Calculated properties

PBE run on SrRh2B2 (space group Fddd) finished: magnetic moment = 0.00 μB per atom
PBE run on CaCu5-type SrPt5 finished: magnetic moment = 0.00 μB per atom
r²SCAN+rVV10 run on MoO3 (space group P-1) finished: magnetic moment = 0.00 μB per atom
r²SCAN+rVV10 run on Hg2SnSe4 (space group P-42m) finished: magnetic moment = 0.00 μB per atom
r2SCAN run on HfTiAl (space group P63/mmc) finished: magnetic moment = 0.00 μB per atom
r²SCAN+rVV10 run on CuFeI3 (space group C222_1) finished: magnetic moment = 0.00 μB per atom
r²SCAN+U run on Fe2GeO5 (space group I4_1/amd) finished: magnetic moment = 0.00 μB per atom
PBE run on Li3U2Sb3 (space group P6_3/mcm) finished: magnetic moment = 0.67 μB per atom
r²SCAN+rVV10 run on NaTlSe3 (space group Cmc2_1) finished: magnetic moment = 0.00 μB per atom
r2SCAN run on HfAuTl (space group F-43m) finished: magnetic moment = 0.00 μB per atom
r2SCAN run on Na3AuTe (space group P4/nmm) finished: magnetic moment = 0.00 μB per atom
PBE run on CeCr2B6 (space group Immm) finished: magnetic moment = 0.00 μB per atom
r²SCAN+U run on Pb2ZrVO6 (space group I4mm) finished: magnetic moment = 0.00 μB per atom
r2SCAN run on ordered Zr0.5Ti0.5Cr2 (space group P6_3mc) finished: magnetic moment = 0.00 μB per atom
r2SCAN run on Nb2C3 (space group I-43d) finished: magnetic moment = 0.00 μB per atom
r²SCAN+rVV10 run on LiIn2AlCl6 (space group P-3m1) finished: magnetic moment = 0.00 μB per atom
r2SCAN run on Ti3Ni4Be5 (space group C2/m) finished: magnetic moment = 0.13 μB per atom
r²SCAN+rVV10 run on Mn2CrHf2N5 (space group R3m) finished: magnetic moment = 0.00 μB per atom
PBE run on TiAlSi2 (space group I4/mmm) finished: magnetic moment = 0.00 μB per atom
r²SCAN+rVV10 run on ZnZr2N2Cl4 (space group Pmm2) finished: magnetic moment = 0.00 μB per atom
r2SCAN run on orthorhombic LaScO3 (space group Pnma) finished: magnetic moment = 0.00 μB per atom
r2SCAN run on UNCl (space group P4/nmm) finished: magnetic moment = 0.00 μB per atom
r²SCAN+U run on Sr2FeSnO6 (space group I4/m) finished: magnetic moment = 0.40 μB per atom
r2SCAN run on LaAu2 (space group P6/mmm) finished: magnetic moment = 0.00 μB per atom